Computed values

gaseous ZrCpMe⁻, quartet, anion of: (cyclopentadienyl)(methyl)zirconium | B2GP-PLYP-D3(BJ)//ωB97X-D3(BJ) (remark: a ground state's spin is unsure) | Eel(doublet) − Eel(quartet): 0.05 eV
gaseous MnO2F⁻, quartet, anion of: fluorodioxomanganese | r2SCAN-D4//ωB97X-D3(BJ) (remark: a ground state's spin is unsure) | Eel(doublet) − Eel(quartet): 0.20 eV
gaseous CoCp⁺, quartet, cation of: (cyclopentadienyl)cobalt | ωB97M-V//ωB97X-D3(BJ) (remark: the doublet is spin-contaminated, so the true gap may differ much) | Eel(doublet) − Eel(quartet): 0.51 eV
gaseous CoI(CO)2⁺, quartet, cation of: dicarbonyliodocobalt | r2SCAN-D4//ωB97X-D3(BJ) (remark: the doublet is spin-contaminated, so the true gap may differ much; a ground state's spin is unsure) | Eel(doublet) − Eel(quartet): 0.00 eV
gaseous ReCl3⁺, quartet, cation of: rhenium trichloride | r2SCAN-D4//ωB97X-D3(BJ) (remark: the doublet is spin-contaminated, so the true gap may differ much) | Eel(doublet) − Eel(quartet): 0.41 eV
gaseous Cr(CO)2⁻, quartet, anion of: dicarbonylchromium | PBE0-D3(BJ)//ωB97X-D3(BJ) (remark: the doublet is spin-contaminated, so the true gap may differ much; a ground state's spin is unsure) | Eel(doublet) − Eel(quartet): 0.35 eV
gaseous IrClBr2⁺, quartet, cation of: dibromochloroiridium | PBE0-D3(BJ)//ωB97X-D3(BJ) (remark: a ground state's spin is unsure) | Eel(doublet) − Eel(quartet): 0.04 eV
gaseous FeI2(CO)2⁺, quartet, rearranged, cation of: dicarbonyldiiodoiron | ωB97M-V//ωB97X-D3(BJ) (remark: the doublet is spin-contaminated, so the true gap may differ much; spin-contaminated) | Eel(doublet) − Eel(quartet): 0.50 eV
gaseous MoCpCl2, name: dichloro(cyclopentadienyl)molybdenum | r2SCAN-D4//ωB97X-D3(BJ) (remark: the doublet is spin-contaminated, so the true gap may differ much) | Eel(doublet) − Eel(quartet): 0.22 eV
gaseous TaEt⁺, quartet, rearranged, cation of: ethyltantalum | PBE0-D3(BJ)//ωB97X-D3(BJ) (remark: the doublet is spin-contaminated, so the true gap may differ much) | Eel(doublet) − Eel(quartet): 0.33 eV
gaseous MoCl2(NCMe)2⁻, quartet, anion of: bis(acetonitrile)dichloromolybdenum | B2GP-PLYP-D3(BJ)//ωB97X-D3(BJ) (remark: the doublet is spin-contaminated, so the true gap may differ much; a ground state's spin is unsure; the ion is at best metastable) | Eel(doublet) − Eel(quartet): 0.59 eV
gaseous IrF3(NH2), name: amidotrifluoroiridium | r2SCAN-D4//ωB97X-D3(BJ) | Eel(doublet) − Eel(quartet): 0.39 eV